DFT results

We ran r2SCAN meta-GGA on Mg$_{5}$CdS$_{6}$ (space group C2/m) and found that its shear modulus is 53 GPa and its Young's modulus is 130 GPa.
We ran r2SCAN meta-GGA on Tm$_{5}$Co$_{2}$Au (space group I4/mcm) and found that its shear modulus is 16 GPa and its Young's modulus is 44 GPa.
We ran r2SCAN meta-GGA on HfVO$_{4}$ (space group P2/c) and found that its shear modulus is 103 GPa and its Young's modulus is 271 GPa.
We ran r2SCAN meta-GGA on AgCo$_{4}$GaSe$_{8}$ (space group F$\bar{4}$3m) and found that its shear modulus is 41 GPa and its Young's modulus is 108 GPa.
When PbCuAsO$_{4}$ (space group P$\bar{1}$) is calculated with r2SCAN+U+rVV10, the shear modulus is 21 GPa and the Young's modulus is 54 GPa.
When CuZn$_{3}$InS$_{5}$ (space group C222$_{1}$) is calculated with r2SCAN meta-GGA, the shear modulus is 32 GPa and the Young's modulus is 85 GPa.
We ran r2SCAN meta-GGA on Sm$_{3}$Mg$_{2}$In (space group P4/mmm) and found that its shear modulus is 23 GPa and its Young's modulus is 58 GPa.
When SrPdTeO$_{6}$ (space group P312) is calculated with r2SCAN+rVV10, the shear modulus is 49 GPa and the Young's modulus is 128 GPa.
When CoZn$_{4}$ (space group P2$_{1}$3) is calculated with r2SCAN meta-GGA, the shear modulus is 40 GPa and the Young's modulus is 106 GPa.
When Mg$_{2}$MnSnO$_{6}$ (space group R3) is calculated with r2SCAN meta-GGA, the shear modulus is 92 GPa and the Young's modulus is 235 GPa.
We ran r2SCAN meta-GGA on Bi3ScMo2O12 (space group C2/c) and found that its shear modulus is 38 GPa and its Young's modulus is 95 GPa.
When BeSiP$_{2}$ (space group I$\bar{4}$2d) is calculated with r2SCAN meta-GGA, the shear modulus is 76 GPa and the Young's modulus is 183 GPa.
We ran r2SCAN+rVV10 on Li$_{2}$In$_{2}$Sn (space group P$\bar{3}$m1) and found that its shear modulus is 20 GPa and its Young's modulus is 50 GPa.
We ran r2SCAN meta-GGA on La3Cu2In3 (space group C2/m) and found that its shear modulus is 21 GPa and its Young's modulus is 55 GPa.
We ran r2SCAN meta-GGA on ScAuAl$_{2}$ (space group Cmcm) and found that its shear modulus is 61 GPa and its Young's modulus is 155 GPa.
When VSCl (space group C2/m) is calculated with r2SCAN meta-GGA, the shear modulus is 15 GPa and the Young's modulus is 38 GPa.